Task: estimate the detailed balance with unit sticking on rev-vdW-DF2 result for AlH3(N(CH3)3) on the (111) surface of rhodium (remark: this method missed its lab check on binding energies).
Answer: log10 of the rate constant for desorption in s⁻¹ at 200 °C -25.0, log10 of the rate constant for desorption in s⁻¹ at 300 °C -17.7 and log10 of the rate constant for desorption in s⁻¹ at 400 °C -12.6

Q: What does DFT-r2SCAN give for an O atom (bonded to 1 In, 1 Ga and 1 Zn; 3.81 Å from the defect) at an O vacancy holding one H (charge -1; as H on metal; the missing O was bonded to 1 In and 3 Zn; nearest metals In at 1.4 Å, Zn at 2.2 Å, Zn at 2.4 Å, Zn at 3.0 Å and In at 3.2 Å) in amorphous InGaZnO4 (remark: such values missed their lab check; a learned potential made the glass; metals trap two of the electrons, and in HSE06 such forms are almost never as stable as charge +1; includes a lasting rearrangement of the glass; the sign means little, as η is near 1)?
A: The ¹⁷O quadrupole coupling constant (C_Q) is 4.25 MHz and the η_Q is 0.98.

Q: What does DFT-r2SCAN give for molybdenum replacing zirconium in zirconia in Pca2_1 (remark: the spin is unsure)?
A: The N_unpaired (q = -4) is 0.0, the on-site magnetic moment of Mo in the +1 charge state, integrated over the PAW sphere is 0.85 μ_B, the on-site magnetic moment of Mo in the 0 charge state, integrated over the PAW sphere is 1.68 μ_B, the on-site magnetic moment of Mo in the -1 charge state, integrated over the PAW sphere is 2.48 μ_B, the on-site magnetic moment of Mo in the -2 charge state, integrated over the PAW sphere is 1.86 μ_B and the on-site magnetic moment of Mo in the -3 charge state, integrated over the PAW sphere is 1.03 μ_B.

Q: What does r2SCAN+rVV10 give for polar o-HfO2 co-doped with cation-site Al (6.25%) and anion-site F (3.12%) (cell and ions relaxed to zero stress, single Hf30Al2O62F2 SQS cell, single-domain state, 1 along the long axis, 3 along P measured from the fluorite phase) (remark: not checked against measurements)?
A: The elastic tensor component C44 is 74 GPa, the elastic tensor component C55 is 75 GPa and the elastic tensor component C66 is 122 GPa.

Q: What does LAK ΔSCF on r2SCAN geometries give for a Ga atom (neighbours O at 1.86, 1.89, 1.93, 1.94 and 2.30 Å; nearest metal Ga at 3.05 Å) in a-InGaO (In:Ga = 2:1) (quenched structure 1, no defects) (remark: not checked against measurements; a learned potential made the glass)?
A: The XPS chemical shift ΔE_b of the Ga 2p level relative to its mean in the defect-free film is -0.13 eV.

Q: What does optB88-vdW//rev-vdW-DF2 give for the elementary step SiBr2Cl2* + * → SiBrCl2* + Br* on tetragonal WSi2(112) with Si termination (remark: the same calculation in rev-vdW-DF2 missed its lab check)?
A: The intrinsic activation energy of the surface step, from the adsorbed reactant is 0.36 eV and the E_TS − E(gas-phase reactant) is -0.24 eV.

Task: estimate the binary-encounter-Bethe (BEB) theory on Hartree-Fock orbitals with an ωB97M-V threshold result for gaseous Fe(acac)2 (name: bis(acetylacetonato)iron) (remark: not checked against measurements; Hartree-Fock's electronic state may differ from DFT's).
Answer: total EI cross section (50 eV) 28.0 Å², total EI cross section (70 eV) 30.5 Å², total EI cross section (100 eV) 30.6 Å², total EI cross section (200 eV) 25.5 Å², total EI cross section (500 eV) 15.7 Å² and total EI cross section (1000 eV) 9.68 Å²

Q: What does r2SCAN+rVV10 give for layered hexagonal AlN co-doped with 25 cat% Zn and 12.5 cat% Ta, held flat (zero external stress, random alloy modelled by one Al30Zn12Ta6N48 SQS) (remark: the same calculation in HSE06 missed its lab check)?
A: The computed bandgap (counting any defect levels) is 1.03 eV.

Task: estimate the PBE0-D3(BJ)//ωB97X-D3(BJ) result for gaseous InMe(NH2) (name: amido(methyl)indium) (remark: not checked against measurements).
Answer: vertical ionization energy 7.32 eV, AIE 6.21 eV and vertical EA 0.97 eV

Q: What does B2GP-PLYP-D3(BJ)//ωB97X-D3(BJ) give for the gas-phase dissociative electron attachment e⁻ + MoCl4(OiPr) → MoCl4⁻ + OiPr (remark: not checked against measurements)?
A: The thermodynamic threshold (T = 0 K) is 0.06 eV.

Task: estimate the HSE06 on r2SCAN+rVV10 geometries result for an isolated slab with 6 metal-atom layers built from bulk P21/c HfO2 in the (001) orientation (ε_xx = ε_yy = -1.5%, clean slab) (remark: not checked against measurements; the k-mesh can miss a band edge).
Answer: ionisation energy I (mean of top and bottom faces) 8.28 eV, electron affinity referenced to the mean vacuum level of the two surfaces 2.94 eV and computed bandgap (counting any surface states) 5.34 eV

Task: estimate the PBE0-D3(BJ)//ωB97X-D3(BJ) result for the gas-phase dissociative ionization e⁻ + Ru(C2H4)(CO)4 → Ru(CO)4 + C2H4⁺ + 2 e⁻ (remark: not checked against measurements).
Answer: thermodynamic threshold (T = 0 K) 11.45 eV

Q: What does r2SCAN-D4//ωB97X-D3(BJ) give for the gas-phase ion-pair formation e⁻ + NiF(dmap) → Ni(dmap)⁺ + F⁻ + e⁻ (dmap: 1-dimethylamino-2-propoxo) (remark: not checked against measurements)?
A: The thermodynamic threshold (T = 0 K) is 8.39 eV.

Task: estimate the B2GP-PLYP-D3(BJ)//ωB97X-D3(BJ) result for the gas-phase dissociative ionization e⁻ + Si(vinyl)Cl2 → Si(vinyl)Cl + Cl⁺ + 2 e⁻ (remark: not checked against measurements).
Answer: thermodynamic threshold (T = 0 K) 16.11 eV

Task: estimate the B3LYP-D4/C-PCM result for the first intermediate in the aqueous cleavage of the Si-N bond of Si(NH2)(OH)2-NHSiH3 (a cluster model of silicon nitride) by acid hydrolysis with H3O⁺ (3 further explicit waters, etchant at 1 mol/L, associative path; at this point: adduct).
Answer: r(Si–N_leaving) 1.738 angstrom

Q: What does optB88-vdW//rev-vdW-DF2 give for CoCp2 adsorbed on Co(0001) (remark: the same calculation in rev-vdW-DF2 missed its lab check)?
A: The ΔE_ads (negative for stable adsorption) is -1.44 eV and the energy of formation from Co(s), CH4(g) and H2(g) is 10.92 eV.